Simulation summary

formula & symmetry & functional & energy separation between the two highest valence bands [eV] \\
\hline
Li$_{4}$ZnSeO$_{6}$ & C2 & DFT-r2SCAN & 0.05 \\
SrSnF4 & P4/mmm & DFT-r2SCAN & 2.90 \\
Dy$_{2}$Mo$_{3}$O$_{10}$(SeO$_{3}$)$_{2}$·H$_{2}$O & P2$_{1}$/m & DFT-r2SCAN & 0.14 \\
NH$_{4}$InBr$_{4}$ & I4$_{1}$/a & r²SCAN+rVV10 & 0.00 \\
RbTiSe2S & P-1 & r²SCAN+rVV10 & 0.61 \\
Sr$_{3}$SbI$_{3}$ & Pm$\bar{3}$m & r²SCAN+rVV10 & 0.00 \\
CsRb$_{2}$Mg$_{2}$Cl$_{7}$ & I4/mmm & r²SCAN+rVV10 & 0.00 \\
Ba$_{3}$As$_{4}$O & P2$_{1}$/c & r²SCAN+rVV10 & 0.00 \\
CdH$_{2}$P$_{2}$O$_{7}$ & C2/c & DFT-r2SCAN & 0.00 \\
LaAcO$_{2}$Te & I4mm & DFT-r2SCAN & 0.00 \\
KCuC$_{2}$ & P4$_{2}$/mmc & DFT-r2SCAN & 0.00 \\
terbium pyrosilicate & P$\bar{1}$ & DFT-r2SCAN & 0.06 \\
C$_{16}$H$_{18}$RuS$_{2}$ & P$\bar{1}$ & r²SCAN+rVV10 & 0.17 \\
MgC2 & P42/mnm & DFT-r2SCAN & 0.00 \\
NaNbS$_{6}$ & Cc & DFT-r2SCAN & 0.04 \\
CsTl2BS3 & P21/m & r²SCAN+rVV10 & 0.04 \\
KCu$_{2}$TaS$_{4}$ & Ama2 & DFT-r2SCAN & 0.00 \\
Li3Ge3P7 & P21/m & DFT-r2SCAN & 0.10 \\
K$_{2}$SrBr$_{2}$Cl$_{2}$ & C2/m & r²SCAN+rVV10 & 0.00 \\
BaPb$_{2}$BrF$_{5}$ & P4/nmm & DFT-r2SCAN & 0.00 \\
C$_{12}$H$_{6}$O$_{2}$S$_{2}$ & P2$_{1}$/c & r²SCAN+rVV10 & 0.00 \\
LaGeTe$_{3}$ & P2$_{1}$/c & r²SCAN+rVV10 & 0.00 \\
SmLa$_3$Cs$_4$Se$_8$ & R$\bar{3}$m, rhombohedral & r²SCAN+rVV10 & 0.00 \\
Cs$_{2}$HgS$_{2}$ & Pbam & r²SCAN+rVV10 & 0.00 \\
Rb$_{2}$KTlI$_{4}$ & P2/m & r²SCAN+rVV10 & 0.47 \\
C$_{14}$H$_{16}$CdN$_{2}$O$_{6}$S & C2/c & r²SCAN+rVV10 & 0.11 \\
C$_{10}$H$_{8}$I$_{2}$N$_{2}$Pd & C2/c & r²SCAN+rVV10 & 0.06 \\
KLi2PS4 & I-42m & DFT-r2SCAN & 0.01 \\
selenium disulphide & P1 & r²SCAN+rVV10 & 0.62 \\
Na$_{3}$Sc$_{3}$TiS$_{8}$ & R$\bar{3}$m & DFT-r2SCAN & 0.00 \\
LiInF$_{4}$ & Pbcn & DFT-r2SCAN & 0.00 \\
Fr$_{3}$RbTe$_{2}$O$_{8}$ & P$\bar{3}$m1 & DFT-r2SCAN & 0.00 \\